Simulation summary

Formula  System  Method  Remark  ε(+1/0) − E_VBM, 4H-SiC [eV]
near-interface Si_C in SiO2/4H-SiC (polar faces)  in 4H-SiC, 0.4 Å from interface 2 on the C face (000-1) facing SiO2, bonded to 4 Si  r2SCAN meta-GGA  one site in one model; the same calculation in HSE06 missed its lab check  0.15